## intermetallic Na8PdGa [P4/nmm]
r2SCAN, from the optical spectrum results
plasma energy of the free electrons: 4.80 eV

## intermetallic Cu13Al3 [Amm2]
r2SCAN, from the optical spectrum results
plasma energy of the free electrons: 7.14 eV

## Ga8Ge2O15 [C2/m], wavelength: 633, thickness: 10
r2SCAN, from the optical spectrum results
plasma energy of the free electrons: 2.42 eV

## NaCl-type TeY, wavelength: 633, thickness: 10
PBEsol, from the optical spectrum results
plasma energy of the free electrons: 5.85 eV

## Tb2PBr2 [P-3m1]
r2SCAN, from the optical spectrum results
plasma energy of the free electrons: 3.36 eV

## Cu11GeS15Zn3 [Cm]
r2SCAN, from the optical spectrum results
plasma energy of the free electrons: 2.72 eV

## In2GaO4 (indium gallium oxide) [Fd-3m]
r2SCAN, from the optical spectrum results
plasma energy of the free electrons: 3.59 eV

## CuOPbSe [P4/nmm], wavelength: 555, thickness: 200
PBEsol, from the optical spectrum results
plasma energy of the free electrons: 3.09 eV